Computed values

We ran SOGGA11 on a Pt substitutional on Ag (PtAg) in chalcopyrite silver thiogallate (1 out of 8) (remark: doubtful: the moment doesn't fit the electron count, so bands are partly filled on this k-mesh) and found that its net spin magnetic moment per cell is 0.852 μ_B and its highest spin moment of any atom is 0.396 μ_B.
When CsSmS2 [P63/mmc] is calculated with DFT-HSE06, the highest spin moment of any atom is 5.255 μ_B.
When Zn substituting for In in Cu2InMnSe4 [I-42m] (1 in 4) is calculated with DFT-PBEsol, the lattice parameter along the a axis is 5.626 Å, the lattice parameter c is 11.14 Å, the mean dopant-site bond length (CN = 4) is 2.450 Å and the atomic volume change ΔΩ/Ω0 is -1.926 %.
When a neutral La interstitial in La2RuAgC [P4/mmm] (30-atom cell) is calculated with DFT-PBEsol, the density of states N(E) averaged over approximately EF ± 0.4 eV is 0.631 states/eV per atom.
We ran AM05 on Cd substituting for Ga (site 3 of 3) in ScCu4Ga3O8 [P2/m] (1 in 6) and found that its net spin magnetic moment per cell is 1 μ_B and its highest spin moment of any atom is 0.093 μ_B.
When the (100) facet of CdHgSSe [Pmn21] (4.2-Å-thick slab) is calculated with PET-OMAD-S (machine-learned potential), the γ_surf is 0.22 J/m^2.
We ran EAM (force field) on CoCuAgAl2 [Cmcm] and found that its atomic volume is 14.8 Å3/atom.
Measurements on P3N5 (amorphous) find an optical gap of 5.1 eV (film, approximate value). When a Sn substitutional on P (SnP) (site 1 of 2) in alpha-triphosphorus pentanitride [C2/c] (1 out of 12) is calculated with DFT-HSE06, the computed maximum bandgap in the neighbourhood of the Fermi energy is 4.143 eV, the computed HOMO-LUMO energy gap ΔEHL is 0.461 eV, the net spin magnetic moment per cell is 1 μ_B and the highest spin moment of any atom is 0.260 μ_B.